Ir(111), with a quarter layer of O in fcc hollows (2×2), surface Ir atom (bonded to 9 Ir, and to I of the adsorbate; 1.3 Å below the adsorbate-free surface's top heavy atom; one of 3 alike) beside reacted HI (split into I (on Ir) and H (on O)), coverage 0.98 per nm²; r2SCAN+rVV10 (remark: other products may be lower); smallest bond length d(Ir–Ir): 2.64 angstrom; maximum bond distance r_max(Ir–Ir): 2.77 angstrom; surface–adsorbate Ir–I bond length: 2.82 angstrom